Ta<sub>19</sub>Nb<sub>4</sub>Pb<sub>2</sub> (#123)
functional: a learned potential, on slabs that it relaxed and DFT didn't
area-weighted surface energy of the Wulff shape (MLIP-relaxed slabs, no DFT relaxation): 1.08 J m⁻²
Wulff area fraction of the main facet family from slabs relaxed with a machine-learning potential but not with DFT: 72 %
flatness of the equilibrium crystal shape from slabs relaxed with a machine-learning potential rather than DFT: 4.56
equilibrium morphology elongation (slabs optimised with an ML potential, not with DFT): 1
Wulff shape sphericity (MLIP-relaxed slabs, no DFT relaxation): 0.63

TaO<sub>2</sub>F (#123)
functional: a learned potential, on slabs that it relaxed and DFT didn't
area-weighted surface energy of the Wulff shape (MLIP-relaxed slabs, no DFT relaxation): 0.68 J m⁻²
Wulff area fraction of the main facet family from slabs relaxed with a machine-learning potential but not with DFT: 74 %
flatness of the equilibrium crystal shape from slabs relaxed with a machine-learning potential rather than DFT: 1
equilibrium morphology elongation (slabs optimised with an ML potential, not with DFT): 1.81
Wulff shape sphericity (MLIP-relaxed slabs, no DFT relaxation): 0.79

eta-MgZn2 (P63/mmc), face: (0 0 1)
functional: a learned potential, on slabs that it relaxed and DFT didn't
area-weighted surface energy of the Wulff shape (MLIP-relaxed slabs, no DFT relaxation): 1.01 J m⁻²
Wulff area fraction of the main facet family from slabs relaxed with a machine-learning potential but not with DFT: 28 %
flatness of the equilibrium crystal shape from slabs relaxed with a machine-learning potential rather than DFT: 1
equilibrium morphology elongation (slabs optimised with an ML potential, not with DFT): 1.04
Wulff shape sphericity (MLIP-relaxed slabs, no DFT relaxation): 0.97
relative area of the {001} form in the equilibrium morphology (slabs optimised with a machine-learning force field, not by DFT): 4 %

La3Cu3As4 (I-43d)
functional: a learned potential, on slabs that it relaxed and DFT didn't
area-weighted surface energy of the Wulff shape (MLIP-relaxed slabs, no DFT relaxation): 1.20 J m⁻²
Wulff area fraction of the main facet family from slabs relaxed with a machine-learning potential but not with DFT: 36 %
flatness of the equilibrium crystal shape from slabs relaxed with a machine-learning potential rather than DFT: 1
equilibrium morphology elongation (slabs optimised with an ML potential, not with DFT): 1
Wulff shape sphericity (MLIP-relaxed slabs, no DFT relaxation): 0.99

MgIn<sub>2</sub>SnSb<sub>4</sub> (#121)
functional: a learned potential, on slabs that it relaxed and DFT didn't
area-weighted surface energy of the Wulff shape (MLIP-relaxed slabs, no DFT relaxation): 0.64 J m⁻²
Wulff area fraction of the main facet family from slabs relaxed with a machine-learning potential but not with DFT: 49 %
flatness of the equilibrium crystal shape from slabs relaxed with a machine-learning potential rather than DFT: 1.02
equilibrium morphology elongation (slabs optimised with an ML potential, not with DFT): 1
Wulff shape sphericity (MLIP-relaxed slabs, no DFT relaxation): 0.94

Pt<sub>3</sub>Tl<sub>2</sub> (#194), face: (0 0 1)
functional: a learned potential, on slabs that it relaxed and DFT didn't
area-weighted surface energy of the Wulff shape (MLIP-relaxed slabs, no DFT relaxation): 0.79 J m⁻²
Wulff area fraction of the main facet family from slabs relaxed with a machine-learning potential but not with DFT: 46 %
flatness of the equilibrium crystal shape from slabs relaxed with a machine-learning potential rather than DFT: 1.23
equilibrium morphology elongation (slabs optimised with an ML potential, not with DFT): 1
Wulff shape sphericity (MLIP-relaxed slabs, no DFT relaxation): 0.93
relative area of the {001} form in the equilibrium morphology (slabs optimised with a machine-learning force field, not by DFT): 16 %

BaSr<sub>4</sub>Zn<sub>2</sub>TiN<sub>6</sub> (#129)
functional: a learned potential, on slabs that it relaxed and DFT didn't
area-weighted surface energy of the Wulff shape (MLIP-relaxed slabs, no DFT relaxation): 0.71 J m⁻²
Wulff area fraction of the main facet family from slabs relaxed with a machine-learning potential but not with DFT: 44 %
flatness of the equilibrium crystal shape from slabs relaxed with a machine-learning potential rather than DFT: 1.62
equilibrium morphology elongation (slabs optimised with an ML potential, not with DFT): 1
Wulff shape sphericity (MLIP-relaxed slabs, no DFT relaxation): 0.82

NaSc6N2 (P-3m1)
functional: a learned potential, on slabs that it relaxed and DFT didn't
area-weighted surface energy of the Wulff shape (MLIP-relaxed slabs, no DFT relaxation): 0.74 J m⁻²
Wulff area fraction of the main facet family from slabs relaxed with a machine-learning potential but not with DFT: 63 %
flatness of the equilibrium crystal shape from slabs relaxed with a machine-learning potential rather than DFT: 3.23
equilibrium morphology elongation (slabs optimised with an ML potential, not with DFT): 1
Wulff shape sphericity (MLIP-relaxed slabs, no DFT relaxation): 0.72

AgAuIn<sub>2</sub>Te<sub>4</sub> (#121), face: (0 0 1)
functional: a learned potential, on slabs that it relaxed and DFT didn't
area-weighted surface energy of the Wulff shape (MLIP-relaxed slabs, no DFT relaxation): 0.37 J m⁻²
Wulff area fraction of the main facet family from slabs relaxed with a machine-learning potential but not with DFT: 81 %
flatness of the equilibrium crystal shape from slabs relaxed with a machine-learning potential rather than DFT: 1.36
equilibrium morphology elongation (slabs optimised with an ML potential, not with DFT): 1
Wulff shape sphericity (MLIP-relaxed slabs, no DFT relaxation): 0.89
relative area of the {001} form in the equilibrium morphology (slabs optimised with a machine-learning force field, not by DFT): 6 %

BaLa<sub>12</sub> (#147)
functional: a learned potential, on slabs that it relaxed and DFT didn't
area-weighted surface energy of the Wulff shape (MLIP-relaxed slabs, no DFT relaxation): 0.64 J m⁻²
Wulff area fraction of the main facet family from slabs relaxed with a machine-learning potential but not with DFT: 48 %
flatness of the equilibrium crystal shape from slabs relaxed with a machine-learning potential rather than DFT: 2.15
equilibrium morphology elongation (slabs optimised with an ML potential, not with DFT): 1
Wulff shape sphericity (MLIP-relaxed slabs, no DFT relaxation): 0.84

KCa<sub>2</sub>La<sub>2</sub>Fe<sub>2</sub>TiSbO<sub>12</sub> (#2)
functional: a learned potential, on slabs that it relaxed and DFT didn't
area-weighted surface energy of the Wulff shape (MLIP-relaxed slabs, no DFT relaxation): 0.44 J m⁻²
Wulff area fraction of the main facet family from slabs relaxed with a machine-learning potential but not with DFT: 76 %
flatness of the equilibrium crystal shape from slabs relaxed with a machine-learning potential rather than DFT: 5.43
equilibrium morphology elongation (slabs optimised with an ML potential, not with DFT): 1.09
Wulff shape sphericity (MLIP-relaxed slabs, no DFT relaxation): 0.57

Ca2Gd3Bi3TeO13 (C2/m)
functional: a learned potential, on slabs that it relaxed and DFT didn't
area-weighted surface energy of the Wulff shape (MLIP-relaxed slabs, no DFT relaxation): 0.54 J m⁻²
Wulff area fraction of the main facet family from slabs relaxed with a machine-learning potential but not with DFT: 40 %
flatness of the equilibrium crystal shape from slabs relaxed with a machine-learning potential rather than DFT: 1.23
equilibrium morphology elongation (slabs optimised with an ML potential, not with DFT): 1.75
Wulff shape sphericity (MLIP-relaxed slabs, no DFT relaxation): 0.80